Calculated properties

α-cristobalite SiO₂(101) with a single-silanol density of 4.9 nm⁻², band of the C-C stretch of CH bonded to two C and Hf (the higher in wavenumber of 2 such; 2 modes per cell) at the reacting site after the step O-Hf(C5H5)(NMe2)2* → O-HfH(C5H5)(NMe2)* + MeN=CH2 (earlier: HfCp(NMe2)3 binds at O-H and loses NMe2 as HNMe2), computational cell 1.6 nm² in area by PBEsol (remark: the product may have lower forms) -> average length of the bonds undergoing the stretching vibration 1.419 Å
Si(001)-2×1 with all other surface sites capped by H, band of the Sn-Si stretch of SiH2 bonded to Cl and Sn (one mode per cell) at the reacting site after the step SiH2Cl2(g) → SiH2Cl* + Cl* (at the two atoms of one dimer (bare Si and bare Sn)), computational cell 2.4 nm² in area by rev-vdW-DF2 (remark: the product may have lower forms) -> average length of the bonds undergoing the stretching vibration 2.582 Å